Within r²SCAN, O_i point defect near the interface of a-Al2O3 on a-In3GaZn2O8 (2.7 Å into the amorphous In3GaZn2O8 from interface 1, bonded to 1 In + 1 O + 1 Zn at charge +1, bonded to 2 Ga + 1 In at charge -2) (remark: one site in one model; shallow levels aren't counted; the defect moves or rebonds away from this site; its depth differs with its charge) is found to have a lowest-formation-energy charge state with the Fermi level at the valence band edge of amorphous In3GaZn2O8 of 1 e and a thermodynamically stable charge state for EF at the a-In3GaZn2O8 CBM of -2 e.